Formula  Symmetry  System  Method  Remark  Isotropic ¹⁷⁷Hf hyperfine coupling a [MHz]  Axial ¹⁷⁷Hf hyperfine coupling b (A∥ = a + 2b) [MHz]
monoclinic hafnia  #14  Co(i) defect, charge 0, spin 1/2, about C1 symmetry, nucleus: Hf with 7 O at 2.10 to 2.26 Å and 1 Co at 2.75 Å, 2.75 Å from the atom with the most spin  DD-PBE0 on HSE06 geometries  hardly checked against measurements for such a metal; the orbital term is left out, and may be large; the isotropic part lacks core polarization  -5.23  -4.28